DFT results

HSE06-D3(BJ)//r²SCAN+rVV10 predicts that the reaction Ru(tmm)(CO)3 → Ru(tmm)(CO)2* + CO (Ru(tmm)(CO)3 = tricarbonyl(trimethylenemethane)ruthenium) at a full inhibitor layer of (tert-butyl)(dimethylamino)dimethylsilane (bound by SiMe2(tBu)(NMe2) + H* → SiC6H15* + C2H7N; 2.1 per nm²) on amorphous SiO2 with 4.1 OH/nm² (1.45 nm² cell) (remark: not checked against measurements; from a constrained structure, not a true saddle; one patch of a glass that a learned potential made; the slab has a lower form) has an E_TS relative to the separated reactants of 1.55 eV, an energy barrier with respect to the adsorbed state of 2.23 eV and a ΔE_TS = E_TS(with inhibitor) − E_TS(without inhibitor), best site on each surface of 0.61 eV.